{"compound": "zinc blende GaN co-doped with 8.33% Zn and 8.33% Hf on the cation sites", "system": "stress-free, Ga40Zn4Hf4N48 SQS supercell, one configuration", "method": "DFT (LDA)", "remark": "not checked against measurements", "energy difference from the wurtzite phase, E − E_wurtzite [meV per formula unit]": 3.9}
{"compound": "a free-standing (101) film of 8 cation layers cut from polar orthorhombic (Pca21) HfO2", "system": "polar axis c, with 3 × (O added as a peroxide) on each face per 36 Å² cell", "method": "r²SCAN on r²SCAN+rVV10 geometries", "remark": "not checked against measurements", "E(parent bulk) − E(monoclinic P21/c bulk) [meV per cation]": 61.7}
{"compound": "amorphous 2:2:1 indium-gallium-zinc oxide", "system": "In atom (bonded to 6 O at 2.10 to 2.29 Å), quenched, defect-free, sample ID 3", "method": "r²SCAN with semicore states", "remark": "such values missed their lab check, which had only other elements; a learned potential made the glass; the sign means little, as η is near 1", "¹¹⁵In quadrupole coupling C_Q (eQV_zz/h) [MHz]": 161}
{"compound": "reaction SiF* + H* → HF* + Si* on Mo/Si-terminated tetragonal MoSi2(110)", "method": "harmonic transition-state theory on optB88-vdW//rev-vdW-DF2", "remark": "the same calculation in rev-vdW-DF2 missed its lab check on barriers; a lower path, on which other bonds change too, may exist", "log10 k_fwd (s⁻¹ per site, unit coverages) at 200 °C": -8.5, "log10 k_fwd (s⁻¹ per site, unit coverages) at 300 °C": -4.8, "log10 k_fwd (s⁻¹ per site, unit coverages) at 400 °C": -2.1, "log10 of the reverse rate constant in s⁻¹ at 300 °C, per site at unit coverages": 5.3}
{"compound": "parallel-plate capacitor of wurtzite-type Al0.67Sc0.33N(0001) with both Pt(111) plates grounded", "system": "8 cation planes thick, ordered alloy with zigzag chains of the rarer cation, fcc Pt strained to fit the film, single domain, with 1 N added for each outermost cation at its top interface, polarized toward the top interface", "method": "RPBE on r²SCAN+rVV10 geometries", "remark": "not checked against measurements; includes any change in the interface's reconstruction", "energy of the N-enriched interface relative to the stoichiometric one (N2 reservoir at 0 K, no corrections) [eV per N added]": 1.19}
{"compound": "amorphous In-Ga mixed oxide with a molar In-to-Ga ratio of 1:2", "system": "O atom (of a hydroxyl; neighbours Ga at 1.97 Å (which has 5 O), Ga at 1.99 Å (6 O); H at 0.970 Å; 0.97 Å from the defect) at interstitial H (charge +1; as a hydroxyl; nearest metals Ga at 2.5 Å, Ga at 2.5 Å, Ga at 2.7 Å, Ga at 3.3 Å and Ga at 3.5 Å)", "method": "LAK ΔSCF on r²SCAN geometries", "remark": "a learned potential made the glass; without the cell's charged background, about 0.2 eV higher per unit of positive charge", "ΔE_B(O 1s) with respect to the pristine-film O average [eV]": 1.72}
{"compound": "K adatom defect on a suspended 1T-ZrS2 monolayer", "method": "rev-vdW-DF2", "remark": "depends on the cell's size; not checked against measurements", "formation enthalpy of the neutral defect with respect to bcc K [eV]": -2.10}
{"compound": "O-covered TiN(111) (1 ML O in the sites the next N layer would occupy), 1/3 of the O carrying H", "system": "reaction O-H* + HfCp(NMe2)3 → O-Hf(C5H5)(NMe2)2* + HNMe2 (with further changes of bonds; HfCp(NMe2)3 = (cyclopentadienyl)tris(dimethylamido)hafnium), 0.93 nm² supercell", "method": "rev-vdW-DF2//r²SCAN+rVV10", "remark": "not checked against measurements; other bonds change too; the gaseous product is hardly bound there", "energy change of reaction from isolated reactants to adsorbed products [eV]": -1.91}
{"compound": "SiBCN (amorphous, 8 at% H, model formula Si28B24N54C8H10)", "system": "reaction Si-N + H2O → Si-OH + H-N of one molecule with one Si-N bond, single typical site: bond length 1.71 Å, Si under attack with 3 N and 1 C neighbors, departing N with 1 H and 2 Si neighbors at 114° and 128° to the bond", "method": "PBE0-D3(BJ) on r²SCAN+rVV10 geometries", "remark": "the same calculation in r2SCAN+rVV10 missed its lab check on reaction energies; the glass is a bond-switching model; this glass's gap and easiest reactions may be those of defects; the attacked bond doesn't fully break", "ΔE_r with respect to the isolated gas molecule and the empty glass host (exothermic if < 0) [eV]": 1.14}
{"compound": "otherwise H-terminated 4H-SiC(0001)", "system": "reaction SiCl2(g) → SiCl2* (addition to dangling bonds; one Si atom bonds to the bare site) at a bare Si atom, H* on an Si next to the site, 0.98 nm² cell", "method": "rev-vdW-DF2//r²SCAN+rVV10", "remark": "not checked against measurements", "reaction energy relative to the separated reactants [eV]": -1.39}
{"compound": "polar orthorhombic (Pca21) ZrO2 with Sc on 6.25% of the cation sites and compensating vacancies on 1.56% of the O sites", "system": "film orientation (111), biaxial strain +2%, one Zr30Sc2O63 SQS, switching path: uniform, via tetragonal", "method": "r²SCAN+rVV10", "mean anion displacement relative to the cations [Å]": 0.489, "effective charge of an anion over its travel [e]": -1.96}
{"compound": "gaseous Hf(tBu)(OMe)3⁺", "system": "doublet, cation of: (tert-butyl)trimethoxohafnium", "method": "ωB97X-D3(BJ)", "Hf–C distance (center to ligand) [Å]": 2.422, "Hf–O distance (center to ligand) [Å]": 1.895, "smallest angle subtended at hafnium by its carbon and oxygen neighbours [degrees]": 105, "maximum C-Hf-O angle [degrees]": 106, "θ(O–Hf–O) [degrees]": 113}
{"compound": "adsorbed Al atom on I4/mmm Al4Ca(112) with Al termination", "system": "ideal surface with the energetically preferred termination", "method": "DFT-r2SCAN", "remark": "not checked against measurements", "effective formation energy (stoichiometric bulk reference, 300 °C) [eV]": 0.54}
{"compound": "SrHfO3 in its perovskite form", "system": "0% biaxial strain in the (001) film plane, Pnma symmetry, pseudocubic axes a ≤ b, one domain, cell shape and volume fixed, 0 K", "method": "r²SCAN+rVV10 with PBEsol's Born charges and ε∞", "remark": "not checked against measurements", "mean static dielectric constant ε_0": 27.6, "static ε_r perpendicular to the film surface": 27.2, "zero-frequency relative permittivity along a": 27.1, "static dielectric constant along b": 28.6, "c-axis static κ": 27.2}
{"compound": "Ni2Al3(10-10) surface", "space_group": "P-3m1, no. 164", "system": "outer planes as cut: AlNi/Al/AlNi/AlNi at depths of 0.0/1.2/2.3/3.5 Å, axes: 4.0 × 4.0 × 4.9 Å", "method": "optB88-vdW//rev-vdW-DF2", "remark": "not checked against measurements", "work function Φ [eV]": 4.79}
{"compound": "one Cu atom on free-standing monolayer 1T-PtSe2 with two Se vacancies, one in each face and as close as they can be", "system": "where it lands, in a periodic sheet of 46 atoms", "method": "r²SCAN+rVV10", "energy of the highest occupied state referenced to the atom-side vacuum level [eV]": -5.11, "lowest unoccupied molecular orbital (LUMO) energy with respect to the vacuum on the atom's side of the sheet [eV]": -4.68}
{"compound": "wurtzite Al0.67Sc0.33N with Mg on 2.08% of the cation sites and O on 2.08% of the anion sites", "system": "stress-free, one quasi-random Al31Sc16MgN47O cell", "method": "DFT (LDA)", "c-axis longitudinal speed of sound under open-circuit conditions [km/s]": 8.47}
{"compound": "Ru(0001), with a full layer of H in fcc hollows", "system": "surface Ru atom (bonded to 2 H and 9 Ru, and to N of the adsorbate; level with the adsorbate-free surface's top heavy atom; one of 3 alike) beside intact adsorbed NH, coverage 0.99 per nm²", "method": "r²SCAN+rVV10", "remark": "at best metastable, as a reacted form is lower; a bond of the surface opens", "smallest bond length d(Ru–H) [Å]": 1.84, "longest Ru–H bond length [Å]": 1.85, "lower end of the Ru–Ru bond-length range [Å]": 2.60, "longest Ru–Ru bond length [Å]": 2.78, "ruthenium–nitrogen bond distance to the adsorbate [Å]": 2.00}
{"compound": "gaseous TiF2(NH2)", "system": "name: amidodifluorotitanium", "method": "binary-encounter-Bethe (BEB) theory on Hartree-Fock orbitals with an ωB97M-V threshold", "remark": "not checked against measurements; Hartree-Fock's electronic state may differ from DFT's", "k_ion (Maxwellian electrons, k_BT = 2 eV) [m³/s]": 1.8e-16, "k_ion (Maxwellian electrons, k_BT = 3 eV) [m³/s]": 1.2e-15, "k_ion (Maxwellian electrons, k_BT = 5 eV) [m³/s]": 7.5e-15, "k_ion (Maxwellian electrons, k_BT = 10 eV) [m³/s]": 4.2e-14}
{"compound": "reactant complex of the gas-phase reaction Si(CH3)3(NHSi(CH3)3) + Si(NH2)4 → Si(CH3)3(NH2) + Si(CH3)3(NHSi(NH2)3)", "system": "singlet; second reactant: a molecular model of an amino group; surface modeled: silicon nitride", "method": "ωB97X-D3(BJ)", "ΔS(298 K, 1 bar) relative to separated reactants [J/(mol K)]": -170.0, "net charge of the first reactant fragment from Hirshfeld population analysis [e]": -0.02}
{"compound": "β-ZrF4(100)", "system": "top Zr atom (originally bonded to 6 F) carrying 1 H (the surface has 1 F fewer), 1.54 nm² cell", "method": "r²SCAN+rVV10", "QTAIM charge of the Zr atom [e]": 2.82, "outward relaxation of the Zr atom [Å]": -0.07, "minimum bond length of the Zr atom to the surface [Å]": 2.01, "remaining surface coordination of the Zr atom, ligands excluded": 4}
{"compound": "gaseous GaFI", "system": "name: fluoroiodogallium", "method": "PBE0-D3(BJ)//ωB97X-D3(BJ)", "remark": "not checked against measurements", "vertical IE [eV]": 9.06, "adiabatic ionisation energy [eV]": 8.16, "EA_ad [eV]": 2.98}
{"compound": "MgO", "system": "magnesium-site sodium, q = -1", "method": "DFT-PBEsol", "on-site IFC of Na (isotropic) [eV/Å²]": 9.3}
{"compound": "the aqueous equilibrium [In(H2O)6]³⁺ + H2PO2⁻ ⇌ [In(H2PO2)(H2O)5]²⁺ + H2O", "system": "ligand, in any protonation state: hypophosphite", "method": "r²SCAN-D4/SMD//B3LYP-D4 with 12 explicit outer waters", "remark": "the same calculation in ωB97M-V/SMD missed its lab check; the method's mean absolute error on like measurements is 1.9 log units", "lg K for complex formation at 25 °C": 4.3}
{"compound": "amorphous SiO2 surface carrying 4.1 × 10¹⁴ OH/cm²", "system": "band of the rock of CH3 bonded to N (mixed with the bend of OH bonded to Si; umbrella of CH3 bonded to Si; the higher in wavenumber of 2 such; 2 modes per cell) at the reacting site after the step O-H* + SiMe3(NMe2) → O-SiMe2(NMe2)* + CH4, cell area 1.5 nm²", "method": "DFT-PBEsol", "remark": "not checked against measurements; one small patch, and a learned potential made the glass; the product may have lower forms; rough, from few k-points", "sum of the two in-plane components of the infrared intensity per cell [km/mol]": 730}
{"compound": "dissociative electron attachment to gas-phase CoH(CO) yielding H⁻ and Co(CO)", "method": "PBE0-D3(BJ)//ωB97X-D3(BJ)", "remark": "not checked against measurements", "thermodynamic threshold energy at 0 K [eV]": 2.41}
{"compound": "amorphous 2:1:1 indium-gallium-zinc oxide", "system": "O atom (neighbours Ga at 1.84 Å (which has 4 O), Zn at 2.01 Å (4 O), In at 2.10 Å (5 O); 2.46 Å from the defect) at an O vacancy (charge +2; the missing O was bonded to 2 In and 1 Zn; nearest metals In at 2.2 Å, Zn at 2.4 Å, In at 2.4 Å, In at 3.1 Å and Zn at 3.2 Å)", "method": "DFT-r2SCAN", "remark": "such values missed their lab check; a learned potential made the glass", "¹⁷O C_Q [MHz]": 4.00, "EFG asymmetry parameter η": 0.75}
{"compound": "rutile-structured TiO2 with Ti-site co-substitution of 1 Lu and 1 Ta per 8-f.u. supercell", "system": "lowest in energy of the arrangements tried, relaxed to σ_ij = 0, Cm space group, indexed on the ideal rutile cell with a ≤ b", "method": "DFT-PBEsol", "remark": "not checked against measurements; its symmetry isn't settled", "a [Å]": 4.675, "b lattice parameter [Å]": 4.675, "lattice constant c [Å]": 3.011, "V/f.u. [Å3]": 32.89, "maximum lattice angle deviation from 90° [degrees]": 1.5}
{"compound": "Hf2Hg", "space_group": "I4/mmm", "system": "r2SCAN structure", "method": "HSE06 + Boltzmann transport with a constant mean free path", "remark": "the same calculation in r2SCAN missed its lab check; the lattice has imaginary phonons at 295 K in one or more functionals; the mean Hall coefficient's sign depends on the scattering that is assumed", "295 K ordinary Hall coeff. (low field, B along a, − for electrons, + for holes) [×10⁻¹⁰ m³/C]": 0.251, "normal Hall coefficient at 295 K in a weak magnetic field parallel to c (negative for n-type conduction) [×10⁻¹⁰ m³/C]": 0.544, "direction-averaged ordinary low-field Hall coefficient R_H at 295 K (negative for electrons) [×10⁻¹⁰ m³/C]": 0.349}
{"compound": "tetragonal P42/nmc Hf0.5Zr0.5O2 with Ge substituting 6.25% of the cations", "system": "polar-phase (111) in-plane lattice, ε_∥ = -2%, this phase in its lowest-energy epitaxial orientation, single quasirandom Hf15Zr15Ge2O64 supercell", "method": "DFT-r2SCAN", "remark": "not checked against measurements; the tetragonal cell is distorted, and is tetragonal only on average", "minimum pseudocubic lattice parameter [Å]": 5.062, "intermediate edge length of the pseudocubic cell [Å]": 5.069, "longest pseudocubic lattice constant [Å]": 5.236}
{"compound": "Mo3Al", "space_group": "Pm-3n", "system": "Si on Al's site", "method": "DFT-r2SCAN", "remark": "not checked against measurements", "formation energy relative to the most stable Si site in the extreme Mo-rich limit, where a native defect has zero formation energy [eV]": 0.00, "formation energy relative to the most stable Si site in the extreme Al-rich limit, where a native defect has zero formation energy [eV]": 0.00, "defect formation energy relative to the lowest-energy Si site, with chemical potentials halfway between their extremes [eV]": 0.00}
{"compound": "reaction Mo(N(CH3)2)2* + H* → Mo(N(CH3)2)* + HN(CH3)2* on Si-terminated Mo5Si3(110)", "method": "rev-vdW-DF2", "remark": "this method puts whole depositions too far uphill", "ΔE of reaction with adsorbates at infinite separation [eV]": 0.32}